Compound  System  Theory  Total energy per atom referenced to zero strain [meV/atom]  Mean in-plane normal stress in the tension-positive convention [GPa]
cubic cadmium(II) fluoride  (001) biaxial strain, ε = +0.8%  PBEsol  0.690  1.573